First-principles data

Task: estimate the DFT-r2SCAN result for the Mössbauer signal from 197Au nuclei in hexagonal Mg₃Pd₂AuIn₃ (#189).
Answer: quadrupole splitting (QS) at the Au site 2.05 mm/s, principal component of the electric field gradient at the gold site 19.4 ×10²¹ V/m² and (Vxx − Vyy)/Vzz at the Au site 0.00